At the r²SCAN level, Ge diffusion by exchange with a vacancy in Mo$_3$Al (Pm-3n, no. 223) (starting from Ge on Mo's site and a vacancy of Mo, whose lowest pair has Ge moved to Al's site) (remark: this method missed its lab check; an upper bound) shows an activation energy of diffusion at a fixed vacancy concentration of 1.67 eV.

At the r2SCAN+rVV10 level, a tetragonal BaTiO$_3$(001) thin film (space group P4mm) with aluminum (001) top and bottom electrodes shorted together (16 cation planes thick, ending in TiO2 below and BaO above, fcc Al strained to fit the film, started as one domain, polarized away from the top interface) (remark: the same calculation in HSE06 missed its lab check; an electrode reconstructed; carriers spilled into the film in r2SCAN+rVV10, so barriers and fields reflect a pinned band edge, not the interface) shows an electron injection barrier at the electrode from which the polarization points away of -0.41 eV, an E$_C$ − E$_F$ at the interface that the polarisation points towards of -0.12 eV, a depth of the valence-band maximum below the electrode Fermi level (P away from the interface) of 2.63 eV and a hole Schottky barrier height with polarization pointing toward the interface of 2.34 eV.

According to r²SCAN, Cu on Zn's site next to Si on Zn's site in wurtzite ZnO (P63mc) (charge +1, C1 symmetry, local vibrational mode: the highest of 6, mainly a stretch of O-Si) (remark: its lab check passed, but had no case like this) has a harmonic vibrational frequency of 904 cm-1, a harmonic vibrational frequency with silicon-30 substituted for the defect's silicon-28 atom of 892 cm-1 and a harmonic wavenumber after ¹⁶O → ¹⁸O isotopic substitution of one oxygen atom 1.63 Å from the defect's silicon of 877 cm-1.

According to DD-r2SCAN + one-dimensional multiphonon theory with HSE06 coupling, a S$_{O}$-V$_{O}$ pair in monoclinic hafnium oxide (on the O site with 3 Hf neighbours at a mean 2.08 Å and the O site with 3 Hf neighbours at a mean 2.08 Å, net spin 0 μB at charge +2 and 1 μB at charge +1, in a metastable form at charge +1) (remark: it has rearranged away from the named sites; from an extrapolated curve; depends on where the coupling is taken; such values missed their lab check badly, and real capture can be far faster) has a σ$_n$(T = 300 K) for direct multiphonon capture of an electron at a defect of charge +2 of 2.2e-15 cm².